First-principles data

At the DFT (r2SCAN) level, Mg<sub>2</sub>Zr<sub>2</sub>C (R-3m) shows a CIE 1976 lightness of 86, a CIELAB a* (+ red, − green) of 3, a color parameter b* of 10 and a CIE 1976 a,b chroma of 10.
According to DFT (r2SCAN), cubic Laves phase DyMn<sub>2</sub> has a CIE 1976 lightness of 75, a CIELAB a* (+ red, − green) of 3, a color parameter b* of 1 and a CIE 1976 a,b chroma of 4.
According to DFT (r2SCAN), TaNi<sub>9</sub>Ge<sub>2</sub> (P4/mmm) has a CIE 1976 lightness of 82, a CIELAB a* (+ red, − green) of 1, a color parameter b* of 5 and a CIE 1976 a,b chroma of 5.
At the DFT (r2SCAN) level, WRuP (Pnma) shows a CIE 1976 lightness of 79, a CIELAB a* (+ red, − green) of -4, a color parameter b* of 3 and a CIE 1976 a,b chroma of 5.
According to DFT (r2SCAN), VRh6Ir (P4/mmm) has a CIE 1976 lightness of 90, a CIELAB a* (+ red, − green) of -1, a color parameter b* of 0.00 and a CIE 1976 a,b chroma of 1.
According to DFT (r2SCAN), Ca<sub>2</sub>IrCu<sub>3</sub>Ge<sub>4</sub> (P-4m2) has a CIE 1976 lightness of 81, a CIELAB a* (+ red, − green) of 2, a color parameter b* of 19 and a CIE 1976 a,b chroma of 19.
At the DFT (r2SCAN) level, HfZr<sub>5</sub>Ru<sub>4</sub> (P4/mmm) shows a CIE 1976 lightness of 78, a CIELAB a* (+ red, − green) of 0.00, a color parameter b* of 4 and a CIE 1976 a,b chroma of 4.
According to DFT (r2SCAN), LaRuAsO (P4/nmm) has a CIE 1976 lightness of 72, a CIELAB a* (+ red, − green) of 5, a color parameter b* of 9 and a CIE 1976 a,b chroma of 10.
According to DFT (r2SCAN), NbVCu<sub>2</sub>Si<sub>4</sub> (P4mm) has a CIE 1976 lightness of 79, a CIELAB a* (+ red, − green) of -1, a color parameter b* of 5 and a CIE 1976 a,b chroma of 5.
According to DFT (r2SCAN), Mg<sub>2</sub>Ag<sub>5</sub>In (Pbam) has a CIE 1976 lightness of 90, a CIELAB a* (+ red, − green) of -1, a color parameter b* of 0.00 and a CIE 1976 a,b chroma of 1.
At the DFT (r2SCAN) level, Mn6GeSi (P4/mmm) shows a CIE 1976 lightness of 78, a CIELAB a* (+ red, − green) of 0.00, a color parameter b* of 3 and a CIE 1976 a,b chroma of 3.
At the DFT (r2SCAN) level, Na<sub>2</sub>Au<sub>3</sub>Si<sub>2</sub> (C2/m) shows a CIE 1976 lightness of 75, a CIELAB a* (+ red, − green) of 0.00, a color parameter b* of 0.00 and a CIE 1976 a,b chroma of 1.